* CaZnMnF6 (space group P-31c): r2SCAN+U slope of E_g versus pressure -16.3 meV/GPa, calculated dE_g/d ln V 1.31 eV, calculated dE_g^dir/d ln V 1.34 eV, logarithmic volume derivative of the magnetic moment 0.00, inverse volume compressibility 80.6 GPa
* Zn2InAsO6 (space group C2/c): DFT-r2SCAN slope of E_g versus pressure 36.9 meV/GPa, calculated dE_g/d ln V -5.75 eV, calculated dE_g^dir/d ln V -6.04 eV, inverse volume compressibility 156 GPa
* rhombohedral Na3MoO3F3 (space group No. 146): DFT-r2SCAN slope of E_g versus pressure 20.1 meV/GPa, calculated dE_g/d ln V -1.02 eV, calculated dE_g^dir/d ln V -1.06 eV, inverse volume compressibility 50.7 GPa
* orthorhombic NaCuHfSe3 (space group No. 62): DFT-r2SCAN slope of E_g versus pressure -23.9 meV/GPa, calculated dE_g/d ln V 0.84 eV, calculated dE_g^dir/d ln V 0.84 eV, inverse volume compressibility 35.1 GPa
* orthorhombic Nb2Te3O11 (space group No. 18): DFT-r2SCAN slope of E_g versus pressure -53.4 meV/GPa, calculated dE_g/d ln V 3.01 eV, calculated dE_g^dir/d ln V 3.01 eV, inverse volume compressibility 56.5 GPa
* monoclinic AgMo3O6(PO4)2 (space group No. 11): r2SCAN+U slope of E_g versus pressure -21.0 meV/GPa, calculated dE_g/d ln V 1.21 eV, calculated dE_g^dir/d ln V 1.20 eV, logarithmic volume derivative of the magnetic moment 0.08, inverse volume compressibility 57.5 GPa
* orthorhombic MgNiO3 (space group No. 62): r2SCAN+U slope of E_g versus pressure 6.9 meV/GPa, calculated dE_g/d ln V -1.40 eV, calculated dE_g^dir/d ln V -0.73 eV, inverse volume compressibility 203 GPa
* monoclinic MgMn6O12 (space group No. 9): r2SCAN+U slope of E_g versus pressure -48.7 meV/GPa, calculated dE_g/d ln V 5.38 eV, logarithmic volume derivative of the magnetic moment 0.26, inverse volume compressibility 110 GPa
* orthorhombic CaAu2F8 (space group No. 58): DFT-r2SCAN slope of E_g versus pressure -47.5 meV/GPa, calculated dE_g/d ln V 0.81 eV, calculated dE_g^dir/d ln V 0.85 eV, inverse volume compressibility 17.0 GPa
* tetragonal Cs3Ca2H7 (space group No. 139): DFT-r2SCAN slope of E_g versus pressure -35.5 meV/GPa, calculated dE_g/d ln V 0.67 eV, calculated dE_g^dir/d ln V 0.67 eV, inverse volume compressibility 18.9 GPa
* tetragonal Rb2MnF5 (space group No. 123): r2SCAN+U slope of E_g versus pressure 12.6 meV/GPa, calculated dE_g/d ln V -0.28 eV, calculated dE_g^dir/d ln V -0.31 eV, logarithmic volume derivative of the magnetic moment 0.02, inverse volume compressibility 22.2 GPa
* triclinic AgNi2F6 (space group No. 2): r2SCAN+U slope of E_g versus pressure -13.5 meV/GPa, calculated dE_g/d ln V 0.69 eV, calculated dE_g^dir/d ln V 1.03 eV, logarithmic volume derivative of the magnetic moment -0.01, inverse volume compressibility 50.7 GPa
* GaRhMoO6 (space group P42nm): DFT-r2SCAN slope of E_g versus pressure 3.4 meV/GPa, calculated dE_g/d ln V -0.79 eV, calculated dE_g^dir/d ln V -0.88 eV, inverse volume compressibility 229 GPa
* tetragonal CsMn4Cl9 (space group No. 88): r2SCAN+U+rVV10 slope of E_g versus pressure -81.7 meV/GPa, calculated dE_g/d ln V 1.89 eV, calculated dE_g^dir/d ln V 1.70 eV, logarithmic volume derivative of the magnetic moment 0.04, inverse volume compressibility 23.2 GPa
* monoclinic In2ZrS3 (space group No. 11): r2SCAN+rVV10 slope of E_g versus pressure -201 meV/GPa, calculated dE_g/d ln V 4.69 eV, inverse volume compressibility 23.3 GPa
* cubic Sn2ClF3 (space group No. 198): DFT-r2SCAN slope of E_g versus pressure -0.3 meV/GPa, calculated dE_g/d ln V 0.01 eV, calculated dE_g^dir/d ln V 0.45 eV, inverse volume compressibility 20.9 GPa
* monoclinic V3O5F3 (space group No. 9): r2SCAN+U slope of E_g versus pressure -10.9 meV/GPa, calculated dE_g/d ln V 0.68 eV, calculated dE_g^dir/d ln V 0.19 eV, logarithmic volume derivative of the magnetic moment -0.23, inverse volume compressibility 62.4 GPa
* monoclinic Ga2(SO4)(TeO3)(OH)2 (space group No. 11): r2SCAN+rVV10 slope of E_g versus pressure 92.2 meV/GPa, calculated dE_g/d ln V -4.80 eV, calculated dE_g^dir/d ln V -4.69 eV, inverse volume compressibility 52.1 GPa
* trigonal CaRhIrP2 (space group No. 154): DFT-r2SCAN slope of E_g versus pressure 6.7 meV/GPa, calculated dE_g/d ln V -0.96 eV, calculated dE_g^dir/d ln V -1.29 eV, inverse volume compressibility 142 GPa
* Co3FeO8 (space group Cc): r2SCAN+U slope of E_g versus pressure 15.3 meV/GPa, calculated dE_g/d ln V -1.94 eV, calculated dE_g^dir/d ln V -1.59 eV, logarithmic volume derivative of the magnetic moment 0.86, inverse volume compressibility 127 GPa
* rhombohedral La2OSeF2 (space group No. 166): DFT-r2SCAN slope of E_g versus pressure 27.7 meV/GPa, calculated dE_g/d ln V -2.70 eV, calculated dE_g^dir/d ln V -3.60 eV, inverse volume compressibility 97.3 GPa
* SiO2 (space group Cc): DFT-r2SCAN slope of E_g versus pressure 122 meV/GPa, calculated dE_g/d ln V -2.35 eV, calculated dE_g^dir/d ln V -2.35 eV, inverse volume compressibility 19.3 GPa [measured: SiO2 (amorphous, fused quartz): bulk modulus = 36.5 GPa]
* orthorhombic CsIO3 (space group No. 31): DFT-r2SCAN slope of E_g versus pressure -150 meV/GPa, calculated dE_g/d ln V 3.44 eV, calculated dE_g^dir/d ln V 3.44 eV, inverse volume compressibility 23.0 GPa
* triclinic BaH2SiP4O14 (space group No. 2): DFT-r2SCAN slope of E_g versus pressure 69.7 meV/GPa, calculated dE_g/d ln V -3.55 eV, calculated dE_g^dir/d ln V -3.55 eV, inverse volume compressibility 51.0 GPa